First-principles data

LDA predicts that the (100) surface of Cu2CdSiS4 (I-42m) (10.8 Å film) has a surface energy of 1.06 J/m2. PBEsol+DMFT predicts that BaLa2Co (P-3m1) has a calculated band gap of 0.00 eV.